Calculated properties

DFT (PBEsol) run on KBiO3 [No. 167] finished: ρ = 6.674 g cm⁻³, avg. NN distance rNN = 2.229 angstrom, cell length a = 5.966 angstrom, c-axis length = 14.34 angstrom, mean K–neighbor distance (3 nearest neighbors) = 2.661 angstrom
DFT (PBE) run on NiAs2O6 [No. 162], (11-20) surface, film thickness 4.9 Å finished: E_vac − E_CBM = 6.33 eV